Calculated properties

ωB97X-D3(BJ) predicts that gaseous H2NCH2CH2NH2⁺ (doublet, cation of: ethylenediamine) has a Hirshfeld charge on each NH2 group of 0.28 e, a Hirshfeld charge on each CH2 group of 0.22 e, a Hirshfeld spin population on each NH2 group of 0.28 and a Hirshfeld spin population on each CH2 group of 0.22.